{"compound": "Li2FeTeO6", "space_group": "P1", "method": "r2SCAN+U", "magnetic moment per atom [μ_B/atom]": 0.20}